{"compound": "oxygen-vacancy–hydrogen complex near the interface of HfO2-capped GaN(0001)", "system": "0.8 Å inside the a-HfO2 layer, measured from interface 1 with the Ga-face (0001) of GaN", "method": "DFT-HSE06", "remark": "one site in one model; includes a wider rearrangement of the stack; a lower structure may be missing; not checked against measurements", "H dissociation energy to an interstitial site 4.6 Å into a-HfO2, midgap EF of GaN (positive if bound) [eV]": -0.20}